Calculated properties

With rev-vdW-DF2, we obtain for SiF2I_ads → SiF2_ads + I_ads on silicon-terminated CoSi2(111) (remark: this method missed its lab check) an activation barrier from the adsorbed reactant of 0.05 eV.
With rev-vdW-DF2, we obtain for the reaction CH3N* → CH3* + N* on Si-terminated C54-TiSi2(111) (remark: this method missed its lab check) an activation barrier from the adsorbed reactant of 1.53 eV.
With optB88-vdW//rev-vdW-DF2, we obtain for the elementary step Co(acac)2* → Co(CH3C(O)CHC(CH2)O)(acac)* + H* over Co(0001) (acac: acetylacetonate) (remark: the same calculation in rev-vdW-DF2 missed its lab check; it probably has a faster way to split) an activation barrier from the adsorbed reactant of 0.43 eV and an energy of the transition state relative to the gas-phase reactant of -2.08 eV.
With optB88-vdW//rev-vdW-DF2, we obtain for the surface reaction Ir(CH2CHCH2)(CO)3* → Ir(CH2CHCH)(CO)3* + H* on the Si-terminated IrSi(011) surface (axes b < a < c) (remark: the same calculation in rev-vdW-DF2 missed its lab check) an activation barrier from the adsorbed reactant of 1.71 eV and an energy of the transition state relative to the gas-phase reactant of -1.11 eV.
Calculations on the dissociation of adsorbed AlCl3F into adsorbed AlCl3 and F on the Al/Ir-terminated IrAl(110) surface with rev-vdW-DF2 (remark: this method missed its lab check; a lower path, on which other bonds change too, may exist; only an estimate, as no saddle converged) yield an activation barrier from the adsorbed reactant of 0.94 eV.
With r2SCAN+rVV10//rev-vdW-DF2, we obtain for the reaction CH3CH(CH3)NCH(O)CHNCH(CH3)CH3* → iPr-dad* + O* on Ni(111) (iPr-dad: 1,4-diisopropyl-1,4-diazabutadiene) (remark: the same calculation in rev-vdW-DF2 missed its lab check; its magnetic state may differ from rev-vdW-DF2's) an activation barrier from the adsorbed reactant of 0.41 eV.
With r2SCAN+rVV10//rev-vdW-DF2, we obtain for SiH2SiH2_ads → 2 SiH2_ads on TiSi(210) (Si termination, b < c < a) (remark: the same calculation in rev-vdW-DF2 missed its lab check; the saddle has no imaginary mode on a rigid slab) an activation barrier from the adsorbed reactant of 0.95 eV.
Calculations on CH2C(CH)OH* → CH2C(CH)O* + H* on Ru(10-11) with optB88-vdW//rev-vdW-DF2 (remark: the same calculation in rev-vdW-DF2 missed its lab check) yield an activation barrier from the adsorbed reactant of 0.72 eV.
With r2SCAN+rVV10//rev-vdW-DF2, we obtain for the elementary step *Al(N(CH3)2) → *Al + *N(CH3)2 on the Al termination of Al3Ta(110) (remark: the same calculation in rev-vdW-DF2 missed its lab check) an activation barrier from the adsorbed reactant of 0.49 eV.
Calculations on the surface reaction Ti(CH3CH(CH2)CH3)Br3(ads) → TiBr3(ads) + CH3CH(CH2)CH3(ads) on Al-terminated Al3Ti(110) with rev-vdW-DF2 (remark: this method missed its lab check) yield an activation barrier from the adsorbed reactant of 0.41 eV.
Calculations on the reaction SiIN(CH3)2* → SiN(CH3)2* + I* on Si-terminated ZrSi2(021) (axes c < a < b) with optB88-vdW//rev-vdW-DF2 (remark: the same calculation in rev-vdW-DF2 missed its lab check) yield an activation barrier from the adsorbed reactant of 0.19 eV.
Calculations on SiF3CH3* → SiF2CH3* + F* on W(110) with optB88-vdW//rev-vdW-DF2 (remark: the same calculation in rev-vdW-DF2 missed its lab check; DFT didn't follow the whole path) yield an activation barrier from the adsorbed reactant of 0.37 eV and an energy of the transition state relative to the gas-phase reactant of -0.02 eV.
Calculations on the reaction Rh(acac)(cod)* → Rh(cyclo[CH2CH2CHCHCH2CHCHCH])(acac)* + H* on Rh(111) precovered with 5.1 H per nm² (1.57 nm² cell, acac: acetylacetonate, cod: 1,5-cyclooctadiene) with optB88-vdW//rev-vdW-DF2 (remark: the same calculation in rev-vdW-DF2 missed its lab check on clean surfaces' barriers) yield an activation barrier from the adsorbed reactant of 1.01 eV.
With rev-vdW-DF2, we obtain for cyclo[CH(SiI3)CHCHCHCH]* to cyclo[CH(SiI2)CHCHCHCH]* + I* over Ru/Si-terminated CsCl-type RuSi(110) (remark: this method missed its lab check) an activation barrier from the adsorbed reactant of 0.10 eV and an energy of the transition state relative to the gas-phase reactant of -1.50 eV.
With rev-vdW-DF2, we obtain for ligand dissociation Ni(CH3N(CH2)CH2CH2N(CH3)CH3)* → Ni* + CH3N(CH2)CH2CH2N(CH3)CH3* on the mixed Al/Ni-terminated (110) face of NiAl (remark: this method missed its lab check; the saddle has no imaginary mode on a rigid slab; DFT didn't follow the whole path) an activation barrier from the adsorbed reactant of 0.85 eV.
With RPBE//rev-vdW-DF2, we obtain for SiH2F2_ads → SiH2F_ads + F_ads on silicon-terminated NiSi2(111) an activation barrier from the adsorbed reactant of 1.19 eV and an energy of the transition state relative to the gas-phase reactant of 1.28 eV.